interstitial hydrogen in amorphous indium silicon oxide (In:Si = 5:1), +1 charge state, OH with O bonded to In×3 (2.18/2.26/2.29 Å), d(H···O) = 1.76 Å to the next O; r2SCAN meta-GGA (remark: a learned potential made the glass; this method's wavenumbers just missed their lab check); O-H stretching vibration wavenumber without anharmonic correction 3396 cm-1; d(O–H) 0.981 Å; q$_{Bader}$(H) 0.62 e
interstitial hydrogen in amorphous indium gallium oxide (In:Ga = 2:1), -1 charge state, OH with O bonded to In×3 (2.15/2.18/2.32 Å), d(H···O) = 1.5 Å to the next O; r2SCAN meta-GGA (remark: a learned potential made the glass; this method's wavenumbers just missed their lab check); O-H stretching vibration wavenumber without anharmonic correction 2813 cm-1; d(O–H) 1.006 Å; q$_{Bader}$(H) 0.62 e
interstitial H in amorphous In-Ga-Zn oxide (In:Ga:Zn = 2:3:1), charge -1, as a hydroxyl whose O is bonded to Zn at 2.02 Å, In at 2.29 Å, In at 2.34 Å, with the next O 1.66 Å from H; r2SCAN meta-GGA (remark: a learned potential made the glass; this method's wavenumbers just missed their lab check); O-H stretching vibration wavenumber without anharmonic correction 3255 cm-1; d(O–H) 0.985 Å; q$_{Bader}$(H) 0.58 e
H interstitial defect in a low-density amorphous InGaZnO$_4$ network (5.24 g cm⁻³), charge: +1, geometry: hydroxyl, O–Ga: 1.89 Å, O–Zn: 2.02 Å, H to next O: 2.14 Å; r2SCAN meta-GGA (remark: a learned potential made the glass; this method's wavenumbers just missed their lab check); O-H stretching vibration wavenumber without anharmonic correction 3598 cm-1; d(O–H) 0.973 Å; q$_{Bader}$(H) 0.59 e